Calculated properties

Compound & Space group & Method & Remark & Magnetic moment [μB/atom] \\
\hline
Mg3HgO4 & Pm-3m & r2SCAN+rVV10 & - & 0.00 \\
scandium orthoarsenate & I4_1/a & r2SCAN & - & 0.00 \\
Zn3ScGaO6 & R3m & r2SCAN & - & 0.00 \\
LuCu6O8I & Fm-3m & r2SCAN+U & - & 0.25 \\
RbMoSbO6 & Imma & r2SCAN & - & 0.00 \\
Ba2WO5 & Pnma & r2SCANh & - & 0.00 \\
Tm3B5O12 & Pmna & r2SCAN & 4f moments left out & 0.00 \\
anti-K2NiF4-type K4OBr2 & - & r2SCAN & - & 0.00 \\
Zn3CoFe8O16 & P-4m2 & r2SCAN & - & 0.00 \\
ErCr4Al8 & I4/mmm & r2SCAN & 4f moments left out & 0.00 \\
yttrium monoaluminate & Pnma & HSE06 & - & 0.00 \\
GdRhTe & F-43m & r2SCAN & - & 2.33 \\